Calculated properties

## In5Cl4F3 [C2/m]
HSE06 hybrid DFT results
calculated E_gap: 2.49 eV

## ZrPd7Au4 [P-1]
HSE06 hybrid DFT results
calculated E_gap: 0.00 eV

## C8H14N2O2 [P-1]
HSE06 hybrid DFT results
calculated E_gap: 4.27 eV

## Li2Nb4O11 [C2/m]
HSE06 hybrid DFT results
calculated E_gap: 4.19 eV

## Ca10(CO3)(PO4)6 [P1]
HSE06 hybrid DFT results
calculated E_gap: 7.06 eV

## Ag2HgSnTe2Se2 [C2]
HSE06 hybrid DFT results
calculated E_gap: 0.45 eV

## RaMnAm2S5 [I4/mcm]
HSE06 hybrid DFT results
calculated E_gap: 0.88 eV

## CaFe3(CO3)4 [R3]
HSE06 hybrid DFT results
calculated E_gap: 3.80 eV

## V2FePt [P4/mmm]
r2SCAN meta-GGA results
calculated E_gap: 0.00 eV

## rhombohedral scandium fluoride [R-3c]
HSE06 hybrid DFT results
calculated E_gap: 8.88 eV

## Cs3Pa2UAs6 [C2/m]
HSE06 hybrid DFT results
calculated E_gap: 1.17 eV

## Mg2SnBi [P1]
HSE06 hybrid DFT results
calculated E_gap: 0.00 eV